Computed values

1. ordered AlSb0.75As0.25 (P-43m, #215), substitutional P impurity at the Al site, chemically ordered alloy: r²SCAN+rVV10 with HSE06 band edges (remark: spin-orbit coupling matters here, and is left out) (+/0) defect level above the top of the valence band 0.69 eV, (+/0) defect level below the bottom of the conduction band 0.73 eV
2. amorphous La2Si2O7, reaction Si-O + HBr → Si-Br + H-O of one molecule with one Si-O bond, at one 1.66 Å bond picked for a low transition state, with the attacked Si bonded to 4 O, and the leaving O to 2 Si at an angle of 123° to the bond, in the product: r²SCAN+rVV10 (remark: a learned potential made the glass; other bonds change too) Bader charge on the attacked Si atom 3.10 e, leaving O Bader charge -1.49 e, QTAIM charge of the molecule's Br atom -0.70 e, Bader charge on the transferred H atom 0.64 e
3. amorphous GaZnO_x (Ga/Zn = 1/2), Ga atom (bonded to 4 O and 1 H; to 4 O without the defect; 1.72 Å from the defect) at interstitial H (charge -1; as H on metal; nearest metals Zn at 1.7 Å, Ga at 1.7 Å, Ga at 2.7 Å, Zn at 2.8 Å and Zn at 3.1 Å): HSE06 on r²SCAN geometries (remark: such values missed their lab check; a learned potential made the glass; usually not the lowest form at this charge) ⁷¹Ga quadrupole coupling constant (C_Q) 9.5 MHz
4. 0°-aligned MgCl2-on-PtS2 heterobilayer in the AbC AbC registry, stacking listed bottom to top, anions in uppercase, layers strained to a common in-plane lattice constant: r²SCAN+rVV10 (remark: not checked against measurements) vdW gap d_vdW (atomic plane to atomic plane) 3.106 Å, electrostatic potential difference (vacuum above minus vacuum below) 193.8 mV, interlayer shear phonon frequency with the layers treated as rigid 19.1 cm-1, out-of-plane rigid-layer mode frequency 35.1 cm-1, bottom-to-top interlayer electron transfer Δn -5.06 ×10¹² cm⁻²